Computed values

formula, symmetry, system, method, remark, result
TlI, I4/mmm, "neutral interstitial Tl, biaxially strained by +1% in the (001) plane, cell of 32 atoms", DFT-r2SCAN, doubtful, total magnetic moment per cell 0.245 μB; maximum spin magnetic moment on a single atom 0.032 μB
Hf2TiNbN4, Pmn21, "Na-on-Hf substitution (site 2 of 2), 25% Na substitution", RPBE, -, density of states within about 0.4 eV of the Fermi energy 0.273 states/eV per atom